[DFT-PBEsol] Zr10Al6O (P-31m), neutral Al vacancy, 34-atom cell: electronic DOS in a window of about ±0.4 eV centered on the Fermi energy = 0.875 states/eV per atom
[SevenNet-0 (machine-learned potential)] cubic Mg3P2 (Pn-3m): enthalpy of formation = -0.52 eV per atom [measured: Mg3P2 (Ia-3): formation enthalpy = -464.6 kJ/mol (298 K, relative to white phosphorus)]
[DFT-PBEsol] orthorhombic O4TiV(010) surface (Cmmm), d_slab = 6.5 Å: average nearest-neighbor distance = 1.834 Å, slab thickness d between the centres of the outermost atoms = 5.848 Å, shortest interatomic distance = 1.765 Å
[DFT-HSE06] rhombohedral As3Ga2In3Sb2(11-20) surface (R3m), d_slab = 8.6 Å: theoretical energy gap = 1.42 eV